Calculated properties

orthorhombic Ga$_{5}$Al$_{2}$As$_{7}$ (Imm2), neutral Al vacancy, cell size N$_{atoms}$ = 28; DFT-LDA (remark: doubtful); net magnetic moment of the simulation cell (spin only) 0.129 μB; largest atomic spin magnetic moment 0.019 μB
orthorhombic Ti$_{5}$C$_{4}$O (Immm), (001) surface, t$_{film}$ = 7.6 Å; r2SCAN+rVV10; workfunction 3.63 eV
orthorhombic TiRhSi (Pnma); r²SCAN; unit-cell parameter a 6.259 angstrom; unit-cell parameter b 3.804 angstrom; c 7.223 angstrom; density 6.909 g/cm3; average nearest-neighbor distance ⟨d$_{NN}$⟩ 2.478 angstrom; avg. distance from Ti to its 11 NNs 2.798 angstrom
monoclinic Ba$_{2}$GeBi$_{2}$ (C2/m), Rb-on-Ba substitution (10-fold site), substitution level 1/12; r²SCAN; energy of substitution 1.69 eV
monoclinic Cd$_{4}$Hg$_{3}$Te$_{7}$ (C2), Se-on-Te substitution (site 5 of 7), substitution level 1/14; GGA-PBEsol; energy of substitution -0.30 eV
orthorhombic Ag$_{3}$In (Pmmn), (001) surface, t$_{film}$ = 5.1 Å; TM; workfunction 4.37 eV
ZrP$_{2}$O$_{6}$F$_{2}$, 2D slab; GGA-PBEsol; EA 3.66 eV
tetragonal InAl$_{4}$Sb$_{5}$ (I$\bar{4}$m2); GGA-PBEsol; enthalpy of formation -0.10 eV atom⁻¹
Pd7Cu4In (P-1), neutral Pd vacancy (site 3 of 4), 24-atom cell, from the pure elements; GGA-PBEsol; energy of formation 1.35 eV
InGa7PSb7 (Cm); PBE0; calculated maximum bandgap in the neighbourhood of the Fermi energy 1.376 eV; calculated HOMO-LUMO energy gap ΔE$_{HL}$ 1.376 eV
orthorhombic BeGeP$_{2}$ (Fdd2); r²SCAN; strong-absorption edge at α = 10 × 10⁴ cm⁻¹ 2.902 eV; R(589 nm) 31.08 %; refractive index at 589 nm 3.520; optical extinction coefficient at a wavelength of 589 nm 0.006; refractive index at 193 nm 1.747; optical extinction coefficient at a wavelength of 193 nm 2.962
CrPt (P4/mmm), (101) surface, 6.5 Å film; MACE-MPA-0 (machine-learned potential) (remark: not the ground state); surface energy γ 1.67 J m⁻²